Computed values

La4As2PS in P2/m was studied in r2SCAN+rVV10, where its elastic shear modulus equals 46.1 GPa, its Young modulus equals 115 GPa, its ν equals 0.25, its mass density equals 5.71 g/cc, its inverse volume compressibility equals 77.3 GPa and its universal anisotropy index A^U equals 0.96.
RuPO4 in Cmcm was studied in DFT (r2SCAN), where its bulk modulus equals 136 GPa.
Pb5S2I6 in C2/m was studied in r2SCAN+rVV10, where its elastic constant C11 equals 29.1 GPa, its elastic constant C12 equals 16.2 GPa, its elastic constant C13 equals 14.6 GPa, its elastic constant C22 equals 40.4 GPa, its elastic constant C23 equals 17.4 GPa and its elastic constant C33 equals 34.7 GPa.
Within DFT (r2SCAN), the 193Ir Mössbauer spectrum of AgCuIrO4 in Imma is found to have an Ir IS vs. Ir metal of -0.22 mm/s.
Pt3Sn2Ge2 (platinum tin germanide) in C2/m was studied in DFT (r2SCAN), where its mean Bader effective charge Q_B of Pt equals -0.87 e, its mean Bader effective charge Q_B of Sn equals 0.72 e and its mean Bader effective charge Q_B of Ge equals 0.59 e.
the La-Mg-Cu compound La2MgCu2 in P4/mbm was studied in DFT (r2SCAN), where its L* value equals 77, its color coordinate a* equals 3, its b* equals 6 and its CIELAB chroma C* equals 7.
CsCoHfS3 (cesium cobalt hafnium sulfide) in P21/m was studied in DFT (r2SCAN), where its electron effective mass along the b axis equals 0.32 m_e, its electron effective mass at 10° from the normal to the bc plane equals 1.3 m_e and its electron m* at 10° relative to the c axis equals 3.8 m_e.
Within DFT (r2SCAN), Na6RhF12 in P-1 is found to have an enthalpy of formation of -2.35 eV/atom.
Within DFT (r2SCAN), YSc5 in P-62m is found to have a logarithmic derivative of the magnetic moment with respect to volume of 0.01 and an inverse volume compressibility of 53.3 GPa.
Within r2SCAN+rVV10, Sc3HfBi4 in Cmmm is found to have an absorptive part ε_2 of the interband dielectric function averaged from 800 to 2500 nm of 12.
Within r2SCAN+rVV10, Bi3ScS6 (bismuth scandium sulfide) in R-3 is found to have a 6s-projected electron count per Bi site in the occupied bands of 2.0, a band center ε_6s − E_VBM of occupied Bi states of -9.78 eV, a 6p-projected electron count per Bi site in the occupied bands of 2.1, a 3d-projected electron count per Sc site in the occupied bands of 1.6, a 3p-projected electron count per S site in the occupied bands of 4.7 and a band center ε_3p − E_VBM of occupied S states of -2.01 eV.
Within DFT (r2SCAN), LaCuNb2O7Cl in P4/mmm is found to have an E above hull of 47 meV per atom, an atomization energy per atom of 6.16 eV/atom and a mass density of 5.07 g/cc.
Within DFT (r2SCAN), Sc4ZnC2Bi in P-6m2 is found to have a V_zz(Zn) of -3.52 ×10²¹ V/m², an electric field gradient asymmetry η at the zinc nucleus of 0.00, a Zn quadrupolar coupling constant C_Q (absolute value) of 10.4 MHz, a highest ν_NQR(Zn) of 3.11 MHz, a V_zz(C) of 0.56 ×10²¹ V/m² and an electric field gradient asymmetry η at the carbon nucleus of 0.00.
the Ba-In-Sn compound BaInSn3 in Cmcm was studied in DFT (r2SCAN), where its mean Bader effective charge Q_B of Ba equals 1.32 e, its mean Bader effective charge Q_B of In equals -0.07 e and its mean Bader effective charge Q_B of Sn equals -0.42 e.
Ru2TaGe (ruthenium tantalum germanide) in I4/mmm was studied in DFT (r2SCAN), where its calculated band gap E_g equals 0.00 eV.
LiTlIBr in P63mc was studied in r2SCAN+rVV10, where its 6s-projected electron count per Tl site in the occupied bands equals 1.9, its band center ε_6s − E_VBM of occupied Tl states equals -3.63 eV, its 6p-projected electron count per Tl site in the occupied bands equals 0.9, its 5p-projected electron count per I site in the occupied bands equals 5.5, its band center ε_5p − E_VBM of occupied I states equals -1.50 eV and its 4p-projected electron count per Br site in the occupied bands equals 5.5.
Within r2SCAN+rVV10, FrPH2 in Pmmn is found to have an enthalpy of formation of -0.34 eV/atom.
Within r2SCAN+rVV10, PdAs2F8 in C2/m is found to have an elastic constant C46 of 0.1 GPa.
Ba7SbS5 in Cmcm was studied in r2SCAN+rVV10, where its magnetization equals 0.024 T and its spin polarization at the Fermi level equals 45 %.
Within r2SCAN+U+rVV10, CsMoCl6 in R3m is found to have an opposite-spin valence band edge below the VBM of 0.44 eV and an opposite-spin CBM relative to the overall CBM of 0.70 eV.
Within DFT (r2SCAN), SrCeV2O8 (strontium cerium vanadium oxide) in I-4m2 is found to have an average atomic basin volume of strontium from Bader analysis of 15.2 Å^3, an average atomic basin volume of cerium from Bader analysis of 15.5 Å^3, an average atomic basin volume of vanadium from Bader analysis of 7.6 Å^3 and an average atomic basin volume of oxygen from Bader analysis of 15.9 Å^3.
6H-perovskite Ba3ZrIr2O9 was studied in DFT (r2SCAN), where its nearest-neighbour bond length d(Ir–O) equals 2.01 Å, its nearest-neighbour bond length d(Zr–O) equals 2.09 Å and its nearest-neighbour bond length d(Ba–O) equals 2.83 Å.
the Co-Rh-Ir compound CoRhIr2 in C2/m was studied in DFT (r2SCAN), where its total magnetic moment per atom equals 0.00 μ_B/atom.
Within DFT (r2SCAN), the Ta-Rh-Pd compound TaRhPd in Cmcm is found to have a NN Pd–Pd separation of 2.69 Å and a nearest-neighbour bond length d(Ta–Rh) of 2.71 Å.